According to GGA-PBEsol, beta-cristobalite silicon(IV) oxide [I-42d] has a lowest ω_opt(Γ) (< 0 if imaginary) of 126.1 cm^-1.